DFT results

HSE06 on r2SCAN+rVV10 geometries run on a free-standing (100) film of 6 cation layers cut from monoclinic (P21/c) ZrO2, with 2 H2O taken up on each face per 28 Å² cell (remark: not checked against measurements; sensitive to the arrangement of H; the k-mesh can miss a band edge) finished: mean IE of the two faces = 7.56 eV, EA (average of both surfaces) = 2.19 eV, calculated energy gap (counting any surface states) = 5.4 eV
one-shot HSE06 on r2SCAN+rVV10 orbitals and geometries run on unsupported 5-cation-layer (111) slab cleaved from ferroelectric o-Hf0.5Zr0.5O2 (Pca21), polar axis: c, ordering: alternate Hf and Zr planes, adsorbate loading per face: 6 H2O per 45 Å² (remark: this method missed its lab check; some molecules are loosely bound and turn easily; sensitive to the arrangement of H; the k-mesh can miss a band edge) finished: bulk-referenced ionization potential of the positively polarized surface = 5.79 eV, bulk-referenced ionization potential of the negatively polarized surface = 8.55 eV
one-shot HSE06 on r2SCAN+rVV10 orbitals and geometries run on substrate-free HfO2 film 2 cation layers thick, cut parallel to the (101) plane of the tetragonal P42/nmc crystal, indices for (a, b, c) = (3.6, 3.6, 5.2) Å, 4 H2O(ads) per 45 Å² on each side (remark: not checked against measurements; it may have no barrier to the lower form; sensitive to the arrangement of H; only metastable; the k-mesh can miss a band edge) finished: mean IE of the two faces = 6.68 eV, EA (average of both surfaces) = 0.99 eV, calculated energy gap (counting any surface states) = 5.7 eV